| Compound | Space group | Case | Method | Remark | Result |
|---|---|---|---|---|---|
| Y4BiAs2Se | P2/m, no. 10 | Va_Y× defect (next to 3 As, 2 Bi and 1 Se), 32-atom cell, from the pure elements | r2SCAN | - | ΔEf 3.43 eV |
| HfSeH2 | R-3m, no. 166 | - | LDA | - | mh* (harmonic average over directions) 1.244 m_0 |
| (100) PtNi2Cu5 surface | I4/mmm, no. 139 | 3.6 Å film | LDA | - | D(E) averaged from about 0.2 eV below to about 0.2 eV above EF 1.228 states/eV per atom; spin polarization near the Fermi level -57.67 %; maximum site-projected spin moment 0.465 Bohr magnetons |
| PdPtSn | P31m, no. 157 | C_i× defect, 27-atom cell, from the pure elements | PBEsol | - | ΔEf 3.21 eV |
| Y2Au4ZnGa3 | C222, no. 21 | Ni_Au defect (site 2 of 3), 1 in 12 | HSE06 | - | energy of substitution 0.18 eV |
| Mg2HgZnTe4 | P3m1, no. 156 | - | r2SCAN | - | cell volume per atom 32.9 Å³/atom |
| NaLi3S4 | C222, no. 21 | - | PBEsol | - | bulk modulus B0 27 GPa |
| Sb2SeTe2 | P-1, no. 2 | - | MS1 | doubtful: it includes the strain energy of another functional's geometry | formation energy per atom -0.14 eV/atom |
| InSbSSe2 | P3m1 | sheet, 1 layer | revTPSS | doubtful: it includes the strain energy of another functional's geometry | formation energy per atom -0.41 eV/atom |
| TaWSe3Te | Imm2 | neutral Se-on-Te antisite, 24-atom cell, from the pure elements | r2SCAN+rVV10 | - | ΔEf -0.73 eV |
| BaPtBi | P-6m2 | neutral Pt vacancy, 24-atom cell, from the pure elements | r2SCAN | - | ΔEf 0.69 eV |
| Ca4IrCu | C2/c | (001) surface, 5.3 Å film | HISS | doubtful: it includes the strain energy of another functional's geometry | surface energy 0.41 J/m² |
| (11-20) HfZrN surface | P3m1, no. 156 | 4.8 Å film | PBEsol | - | surface energy 2.23 J/m² |
| (110) MgNbCo2 surface | Fm-3m, no. 225 | 10.6 Å film | PBEsol | - | WF 4.31 eV |
| CoNiCuSi | F-43m, no. 216 | - | r2SCAN | - | D(E) averaged from about 0.4 eV below to about 0.4 eV above EF 0.512 states/eV per atom; spin polarization near the Fermi level -17.89 %; maximum site-projected spin moment 1.136 Bohr magnetons |
| ζ-Ti4N3 | - | O_N defect (site 2 of 2), 1 in 12 | SCAN+rVV10 | doubtful: the average over energy may be far from the value at the Fermi level itself, and can even change the other way | D(E) averaged from about 0.4 eV below to about 0.4 eV above EF 0.449 states/eV per atom |